Simulation summary

| Compound | Case | Method | Remark | Result |
|---|---|---|---|---|
| amorphous phase of In-Ga-Zn-O with 1:3:2 cation stoichiometry | Zn atom (bonded to 4 O at 1.98 to 2.07 Å), quenched, defect-free, sample ID 3 | r2SCAN with semicore states | such values missed their lab check; a learned potential made the glass | ⁶⁷Zn quadrupolar coupling constant C_Q 14.0 MHz |
| low-density amorphous structure of InGaZnO$_4$ at 4.75 grams per cubic centimetre | Zn atom (neighbours O at 1.91, 1.92 and 1.95 Å; H at 1.77 Å; nearest metal Zn at 2.90 Å; 1.69 Å from the defect) at an O vacancy holding one H (charge -1; as H on metal; the missing O was bonded to 1 In and 3 Zn; nearest metals Zn at 1.7 Å, In at 2.0 Å, Zn at 2.3 Å, Zn at 3.1 Å and Zn at 3.2 Å) | HSE06 on r2SCAN geometries | such values missed their lab check; a learned potential made the glass; it may ionize in a larger cell; metals trap two of the electrons, and in HSE06 such forms are almost never as stable as charge +1 | ⁶⁷Zn quadrupolar coupling constant C_Q 22.2 MHz; asymmetry parameter of the nuclear quadrupole interaction 0.36 |
| amorphous In-Zn oxide (In:Zn = 1:1) | Zn atom (bonded to 4 O; 2.05 Å from the defect) at an O vacancy (charge +2; the missing O was bonded to 2 In and 2 Zn; nearest metals Zn at 2.1 Å, In at 2.3 Å, In at 2.5 Å, Zn at 3.0 Å and Zn at 3.1 Å) | LAK on r2SCAN geometries | such values missed their lab check; a learned potential made the glass | ⁶⁷Zn quadrupolar coupling constant C_Q -17.3 MHz |
| amorphous In-Ga-Zn oxide (In:Ga:Zn = 2:1:2) | Zn atom (bonded to 4 O; 3.55 Å from the defect) at an O vacancy (charge +2; the missing O was bonded to 2 In and 2 Zn; nearest metals Zn at 1.8 Å, In at 2.3 Å, Zn at 2.9 Å, In at 2.9 Å and Zn at 3.2 Å) | r2SCAN | such values missed their lab check; a learned potential made the glass; the sign means little, as η is near 1 | ⁶⁷Zn quadrupolar coupling constant C_Q -15.0 MHz; asymmetry parameter of the nuclear quadrupole interaction 0.96 |